At the DFT-r2SCAN level, an O atom (bonded to 3 In and 1 Zn; 3.80 Å from the defect) at an O vacancy holding one H (charge +1; as H on metal; the missing O was bonded to 2 In and 1 Zn; nearest metals In at 2.0 Å, In at 2.1 Å, Zn at 2.2 Å, Zn at 3.1 Å and Ga at 3.2 Å) in amorphous InGaZnO4 of low density (5.24 g/cm³) (remark: not checked against measurements; a learned potential made the glass; without the cell's charged background, about 0.2 eV higher per unit of positive charge; with the core hole its sign may differ) shows an initial-state O 1s binding-energy shift (relative to its element's mean in the defect-free film) of -0.18 eV and an initial-state O 1s binding-energy shift (relative to the same atom without the defect) of 0.10 eV.
According to DFT-r2SCAN, an O atom (bonded to 4 In; to 3 In without the defect; 3.80 Å from the defect) at an O vacancy holding one H (charge -1; as H on metal; the missing O was bonded to 3 In and 1 Ga; nearest metals In at 1.7 Å, Ga at 2.2 Å, In at 2.2 Å, Ga at 2.5 Å and Ga at 3.5 Å) in amorphous In-Ga-O with In:Ga = 2:1 (remark: not checked against measurements; a learned potential made the glass; metals trap two of the electrons, and in HSE06 such forms are almost never as stable as charge +1; without the cell's charged background, about 0.2 eV higher per unit of positive charge; with the core hole its sign may differ) has an initial-state O 1s binding-energy shift (relative to its element's mean in the defect-free film) of -0.24 eV and an initial-state O 1s binding-energy shift (relative to the same atom without the defect) of 0.36 eV.